{"formula": "TiSeTe", "sg": "No. 11", "xc": "r2SCAN+D3(BJ)", "density of states within about 0.2 eV of the Fermi energy [states/eV per atom]": 0.317}
{"formula": "VSn4", "sg": "No. 121", "case": "+2% uniaxial strain along [100]", "xc": "rMS-RPBEl", "magnetization M [Bohr magnetons per atom]": 0.00}
{"formula": "KC2N2I", "sg": "No. 12", "case": "+2% uniaxial strain along [010]", "xc": "mBEEF", "remark": "doubtful: differences from other cells or methods may come from unequal k-meshes, smearings or other settings", "computed Eg^dir [eV]": 5.386}
{"formula": "Ti2Nb2CN", "sg": "P3m1", "xc": "OFR2", "density of states within about 0.2 eV of the Fermi energy [states/eV per atom]": 0.689}
{"formula": "HgSbP", "sg": "No. 160", "case": "on the lattice of HgAsP", "xc": "LDA", "remark": "doubtful: it relaxed to a cell whose proportions differ from the given one's by over 8%", "computed energy band gap [eV]": 0.00}
{"formula": "Cs3KRb2Te6", "sg": "No. 44", "xc": "PBEsol", "ΔHf [eV atom⁻¹]": -0.79}
{"formula": "In4GaN4Bi", "sg": "No. 160", "xc": "SevenNet-0 (machine-learned potential)", "min. optical phonon freq. at Γ (imag. as negative) [cm-1]": 22.24}
{"formula": "MgB2SiN4", "sg": "No. 121", "xc": "SevenNet-0 (machine-learned potential)", "mean atomic volume [Å^3/atom]": 8.2}
{"formula": "Ni3Pt4Cu", "sg": "No. 123", "case": "+3% uniaxial strain along [001], other dimensions held", "xc": "EAM (force field)", "E(ε) − E(0) [meV atom⁻¹]": 8.035, "uniaxial stress (tension positive) [GPa]": 6.683}
{"formula": "Ti3Ta3Si4", "sg": "No. 38", "xc": "PET-OMat-S (machine-learned potential)", "mean atomic volume [Å^3/atom]": 15.5}
{"formula": "C2H6Cl5SeTa", "sg": "No. 36", "case": "at 2 GPa", "xc": "HSE06+D3", "length of lattice vector a [Å]": 7.828, "unit-cell parameter b [Å]": 11.52, "c lattice constant [Å]": 10.38, "density ρ [g cm⁻³]": 3.317, "avg. NN distance rNN [Å]": 1.628, "minimum distance from H to its nearest neighbors [Å]": 1.084}
{"formula": "Pt4CoCuAl6", "sg": "No. 139", "case": "-0.5% biaxial strain in the (001) plane", "xc": "PET-OMAD-S (machine-learned potential)", "E(ε) − E(0) [meV atom⁻¹]": 0.235, "average in-plane stress (σxx + σyy)/2 (tensile > 0) [GPa]": -0.523}
{"formula": "CoCuAl2", "sg": "Cmme", "xc": "HSEsol+SOC", "computed energy band gap [eV]": 0.00}
{"formula": "MnFeGe2", "sg": "P4/mmm", "case": "-1.5% biaxial strain in the (100) plane", "xc": "N12", "mean atomic volume [Å^3/atom]": 11.6}
{"formula": "InAl6P6Sb", "sg": "No. 160", "xc": "HSE06", "computed Eg^dir [eV]": 1.306}
{"formula": "ordered In0.5Ga0.5Bi", "sg": "No. 115", "xc": "PBEsol", "C33 [GPa]": 53.15, "C44 [GPa]": 21.13, "Poisson's ratio (Hill)": 0.318, "polycrystalline longitudinal elastic wave velocity vl [km s⁻¹]": 2.887, "S-wave velocity of the polycrystalline material [km s⁻¹]": 1.491, "elastic-constant Debye temperature TD [K]": 152.3}
{"formula": "B5N2PAs2", "sg": "No. 160", "xc": "HSE06", "computed energy band gap [eV]": 0.96}
{"formula": "MoTlOF2", "sg": "No. 123", "xc": "PBEsol", "remark": "doubtful", "mean atomic volume [Å^3/atom]": 14.2}
{"formula": "Ir7Zn", "sg": "No. 225", "xc": "PET-MAD-S 1.6 (machine-learned potential)", "remark": "without LO-TO splitting", "top zone-centre optical mode [cm-1]": 214}
{"formula": "Mg2ZnCdO4", "sg": "C2/m", "case": "on the lattice of Mg2ZnGeO4", "xc": "mBEEF", "computed energy band gap [eV]": 2.60}
{"formula": "Ac2HfN2S2", "sg": "No. 139", "xc": "MN15-L", "average electron effective mass [m_e]": 0.40}
{"formula": "Mg2Au3Ag4", "sg": "No. 12", "xc": "SevenNet-0 (machine-learned potential)", "ΔHf [eV atom⁻¹]": -0.28}
{"formula": "Ni5Au3", "sg": "No. 65", "xc": "r²SCAN", "ΔHf [eV atom⁻¹]": 0.14}
{"formula": "Si2CN4", "sg": "No. 41", "case": "-4.5% biaxial strain in the (010) plane, other dimensions held", "xc": "GFN1-xTB (tight binding)", "average electron effective mass [m_e]": 1.63}